Relaxed structures from a DFT study of As on Si's site next to Sn on Si's site in SiO2 (P3221)

They can include metastable forms, forms that only their symmetry keeps from distorting, and reference structures, such as a clean host or a free molecule. Many lattices were held, and may come from another functional. Learned potentials proposed many of the starting structures, and made any amorphous part.

A supercell with the defect (1 As, 96 O, 46 Si and 1 Sn atoms, net moment 1 μB), relaxed in HSE06:
144
Lattice="-12.2981 4.2602 0 -2.4596 -12.7805 0 7.3788 4.2602 10.8321" pbc="T T T"
Si -6.038 -10.542 0.004
Si -8.489 -6.299 0.043
Si -11.02 -2.009 -0.001
Si -6.096 -1.963 0.002
As -13.409 -5.797 0.114
Si -8.508 2.192 0.074
O -11.773 -6.533 0.47
O -2.205 -6.006 0.55
O -4.574 -10.283 0.621
O -7.016 -6.01 0.619
O -4.63 -1.755 0.636
O -11.949 2.489 0.626
O -9.577 -1.763 0.663
O -7.022 2.376 0.656
O -4.599 -6.769 1.142
O -12.071 -2.478 1.135
O -2.146 -2.479 1.126
O -7.1 -2.484 1.154
O -9.505 1.623 1.213
O -4.548 1.707 1.179
O -2.062 -10.887 1.323
O -9.36 -6.837 1.294
Si -3.602 -10.695 1.833
Si -10.873 -6.677 1.817
Si -6.042 -6.506 1.81
Si -1.238 -6.474 1.756
Si -8.553 -2.253 1.808
Si -3.596 -2.228 1.783
Si -6.008 1.929 1.82
Si -10.962 1.973 1.806
O -9.066 -3.636 2.448
O 0.761 -3.644 2.443
O -1.626 0.681 2.444
O -6.564 -7.874 2.481
O -1.752 -7.832 2.458
O -4.115 -3.585 2.473
O -6.539 0.567 2.487
O -11.344 -7.976 2.626
O -10.989 -5.386 2.787
O -5.968 -5.366 2.949
O -1.173 -5.336 2.898
O -3.49 -1.093 2.925
O 1.422 -1.141 2.938
O -5.939 3.072 2.949
O -3.636 -9.572 2.989
O -8.478 -1.134 2.965
Si -10.053 -4.3 3.535
Si -7.506 -8.547 3.607
Si -2.656 -8.47 3.638
Si -0.187 -4.265 3.585
Si -5.054 -4.221 3.618
Si -7.54 -0.001 3.616
Si -2.556 0.034 3.59
Si -9.966 4.229 3.67
O -8.514 -7.46 4.23
O -11.011 -3.193 4.205
O 1.383 1.135 4.249
O -8.478 1.155 4.233
O -3.576 -7.359 4.344
O -6.005 -3.1 4.283
O -1.072 -3.107 4.26
O -3.509 1.135 4.274
O -1.691 -9.147 4.74
O -9.15 -4.97 4.689
O 0.738 -4.947 4.716
O -1.574 -0.579 4.713
O -4.119 -4.841 4.774
O -6.64 -0.602 4.806
O -4.13 3.622 4.788
O -9.136 3.6 4.898
Si -8.585 -6.317 5.36
Si 1.269 -6.323 5.358
Si -6.068 -1.965 5.431
Si -1.082 -1.953 5.385
Si -3.624 2.241 5.443
Si 1.287 2.26 5.403
Si -3.639 -6.206 5.473
Si -8.553 2.212 5.451
O -9.543 -1.851 5.944
O -7.115 -6.065 5.963
O 0.377 -1.758 6.032
O -4.596 -1.671 6.016
O -2.172 -5.992 6.099
O -7.089 2.448 6.07
O -2.188 2.483 6.125
O 2.737 2.512 6.061
O -7.105 5.988 6.55
O 0.291 -6.778 6.558
O -4.662 -6.644 6.644
O 2.775 -2.59 6.62
O -7.06 -2.437 6.62
O -2.096 -2.372 6.556
O -4.643 1.717 6.583
O 0.28 1.762 6.563
Si -6.174 -6.531 7.194
Si -1.151 -6.522 7.229
Si 1.325 -2.256 7.243
Si -8.561 -2.206 7.176
Si -3.572 -2.197 7.152
Si -6.09 1.968 7.24
Si 3.755 2.015 7.211
Si -1.152 1.995 7.259
O -4.042 -3.634 7.686
O -4.176 4.814 7.773
O -1.677 -7.903 7.867
O -9.018 -3.579 7.875
O 0.762 -3.613 7.897
O -6.622 0.611 7.94
O -1.638 0.617 7.94
O 3.235 0.657 7.896
O 3.653 -5.253 8.241
O 3.879 3.15 8.347
O -6.325 -5.477 8.401
O -1.054 -5.423 8.403
O -3.544 -1.135 8.373
O 1.376 -1.101 8.371
O -6.03 3.099 8.386
O -1.071 3.122 8.409
Si 2.357 -8.507 9.013
Si 4.509 -4.1 8.965
Si 2.263 0.067 9.038
Si -5.069 4.237 8.989
Si -0.154 4.283 9.038
Si -0.139 -4.276 9.055
Sn -5.206 -4.104 9.13
Si -2.598 -0.03 9.065
O 3.613 -2.839 9.443
O -6.308 -2.581 9.58
O 1.306 1.224 9.624
O 1.405 -7.394 9.675
O -1.088 -3.159 9.717
O -3.561 1.084 9.718
O -5.977 5.381 9.663
O -1.104 5.432 9.652
O -4.111 3.619 10.131
O 0.803 -4.9 10.208
O -1.711 -0.684 10.244
O 5.765 3.637 10.154
O 0.769 3.699 10.228
O 3.139 -0.475 10.286
O 5.072 -4.579 10.408
O -4.1 -4.88 10.467
Si 3.687 -1.911 10.777
Si 6.264 2.253 10.808
